{"compound": "shorted FeCAP made of (001)-oriented Pca21 ZrO2 and Mo(110) electrodes", "system": "8 cation planes thick, bcc Mo strained to fit the film, abrupt single-domain model, polarization counted from cubic fluorite, with 1/2 O added for each outermost cation at its top interface, at the bottom electrode", "method": "RPBE on r²SCAN+rVV10 geometries", "remark": "the same calculation in r2SCAN+rVV10 missed its lab check; includes any change in the interface's bonding", "change in the electron barrier on polarization switching (pointing away from the electrode minus toward it) [eV]": -0.06}
{"compound": "ferroelectric o-phase (Pca21) HfO2 (001) layer between two grounded Hf-terminated HfN (111) contacts", "system": "NaCl-type HfN strained onto a film of 8 cation planes, sharp-interface monodomain model, polarization relative to the cubic CaF₂-type structure", "method": "PBEsol with a finer k-mesh on r²SCAN+rVV10 geometries", "remark": "the same calculation in r2SCAN+rVV10 missed its lab check; the electrode is strained by up to 5.8%; includes any change in the interface's bonding", "change in the electron barrier on polarization switching (pointing away from the electrode minus toward it) [eV]": -0.70}
{"compound": "a shorted capacitor of polar (Pca21) Hf0.5Zr0.5O2 (111) between Ru(0001) electrodes", "system": "6 cation planes thick, ordered alloy, hcp Ru strained to fit the film, abrupt single-domain model, polarization counted from cubic fluorite, with Sn in place of all the outermost cations at its top interface, at the bottom electrode", "method": "r²SCAN+rVV10", "remark": "this method missed its lab check; includes any change in the interface's bonding", "change in the electron barrier on polarization switching (pointing away from the electrode minus toward it) [eV]": -0.28, "effective screening length [Å]": -0.040}
{"compound": "wurtzite Al0.67Sc0.33N(0001) capacitor with short-circuited Pt(111) electrodes", "system": "8 cation planes thick, ordered alloy with zigzag chains of the rarer cation, fcc Pt strained to fit the film, abrupt single-domain model, with Ga in place of all the outermost cations at its top interface, at the top electrode", "method": "r²SCAN+rVV10", "remark": "this method missed its lab check; includes any change in the interface's bonding", "change in the electron barrier on polarization switching (pointing away from the electrode minus toward it) [eV]": -0.66, "effective screening length [Å]": -0.026}